Calculated properties

compound  symmetry  system  theory  remark  result
Co3ZnN  Pm-3m, No. 221  -  r2SCAN  -  DOS within ~0.2 eV of EF 0.528 states/eV per atom; near-EF spin polarization -44.05 %; maximum atom-resolved spin moment 1.280 Bohr magnetons
C16 Zr2Rh  -  -0.75% (001) biaxial strain  r2SCAN  -  DOS within ~0.2 eV of EF 1.230 states/eV per atom; E_strained − E_unstrained 1.595 meV per atom; mean biaxial stress (tension positive) -1.838 GPa
TiMoH  Amm2, No. 38  -  revPBE  -  DOS within ~0.2 eV of EF 0.668 states/eV per atom; average vF 4.069 10⁵ m/s
YPt2Ga2  I4/mmm, No. 139  (110) plane strained biaxially by -4.5%, remaining dimensions unchanged  PBE  -  DOS within ~0.2 eV of EF 0.490 states/eV per atom; mean biaxial stress (tension positive) -17.31 GPa
CrCTe  Pmn21, No. 31  -1% (010) biaxial strain  LDA  -  DOS within ~0.2 eV of EF 0.372 states/eV per atom; near-EF spin polarization 62.49 %; maximum atom-resolved spin moment 2.545 Bohr magnetons
cubic perovskite BaNbO3  -  +4.5% [110]/[001] shear strain  PBE  -  DOS within ~0.2 eV of EF 0.249 states/eV per atom; E_strained − E_unstrained 7.198 meV per atom; shear stress 3.660 GPa
K2TaBiO6  P4/mmm, No. 123  at 10 GPa  PBE  doubtful  DOS within ~0.2 eV of EF 0.077 states/eV per atom
Si9C  Imm2, No. 44  +2.25% [001]/[010] shear strain  LDA  -  DOS within ~0.2 eV of EF 0.040 states/eV per atom